Calculated properties

harmonic transition-state theory on optB88-vdW//rev-vdW-DF2 predicts that TiF₄(ads) → TiF₃(ads) + F(ads) on C54-TiSi₂(131) (Si/Ti termination, a < b < c) (remark: the same calculation in rev-vdW-DF2 missed its lab check on barriers; the barrier may be too low, as DFT didn't follow the whole path) has a log10 k_f(200 °C) in s⁻¹ of 9.6, a log10 k_f(300 °C) in s⁻¹ of 10.2, a log10 k_f(400 °C) in s⁻¹ of 10.6, a log10 of the backward rate constant in site⁻¹ s⁻¹ at 300 °C and unit coverages of 2.3 and a log10 of the reactive sticking probability at 300 °C of 0.0.
optB88-vdW on rev-vdW-DF2 geometries predicts that an ordered monolayer of the sulfonic acid C8H18O3S (R-SO3H → RSO3* + H*, R = octyl, H* on a surface anion) on bare α-Al2O3(1-102) (4.11 molecules per nm², 1 per cell) (remark: this kind of calculation missed its lab check; such changes were mostly too negative) has a work function change upon coating (vacuum level shift, no band bending) of -1.05 eV.
binary-encounter-Bethe (BEB) theory on G0W0 levels//ωB97X-D3(BJ) gives gaseous W(CF3)F5 (name: pentafluoro(trifluoromethyl)tungsten) (remark: not checked against measurements) an electron-impact ionisation rate coefficient for Maxwellian electrons at kT = 2 eV of 3.4e-17 m³/s, an electron-impact ionisation rate coefficient for Maxwellian electrons at kT = 3 eV of 5.7e-16 m³/s, an electron-impact ionisation rate coefficient for Maxwellian electrons at kT = 5 eV of 6.8e-15 m³/s and an electron-impact ionisation rate coefficient for Maxwellian electrons at kT = 10 eV of 5.7e-14 m³/s.
HSE06 on r2SCAN+rVV10 geometries predicts that a nitrogen vacancy located in the (112̄0) 180° domain wall of wurtzite-structure GaN (a-plane (armchair) inversion domain boundary, q = +1, one defect in every 114 Å² of boundary, no bowing during motion) (remark: not checked against measurements) has an activation energy for motion of an equal area of pristine domain wall of 2.262 eV.
HISS + one-dimensional multiphonon theory with HSE06 coupling gives a pair made of O-site C and an O-site vacancy in beta-Ga₂O₃ in C2/m (at O sites with 3 Ga neighbors (average 1.91 Å) and 4 Ga neighbors (average 2.01 Å), spin moment 1 μB in the -1 charge state and 0 μB in the -2 charge state, with the -2 charge state in a metastable structure) (remark: one charge is never the lowest (negative U); such values missed their lab check badly, and real capture can be far faster) a direct multiphonon electron capture cross-section at 300 K, charge state -1 of 8.9e-16 cm².
DFT-HSE06 predicts that a regular O atom (as a self-trapping site) near the interface of amorphous Al2O3 on amorphous InGaZn4O7 (5.6 Å from interface 1 in a-InGaZn₄O₇, coordinated by 1 In and 2 Zn) (remark: one site in one model; this method missed its lab check) has an isotropic part of the 17O hyperfine tensor at the atom with the largest spin, charge state +1 of -21.9 MHz.
PBEsol on r2SCAN geometries predicts that Si-site Ir in orthorhombic RhSi in Pnma (remark: not checked against measurements; may not be converged with the cell's size) has an Ir impurity formation energy, referenced to bulk Ir and bulk Si of 3.91 eV.
RPBE//rev-vdW-DF2 gives the reaction AlH2(dmap)* → AlH2* + dmap* on Al/Cu-terminated θ-CuAl2(101) (dmap: 1-dimethylamino-2-propoxide) (remark: a bond is so stretched that an adsorbate may be little more than its pieces; the barrier may be far too high, as the path may not begin at the reactant's lowest pose; DFT didn't follow the whole path) an E_a from the adsorbed reactant of 0.99 eV.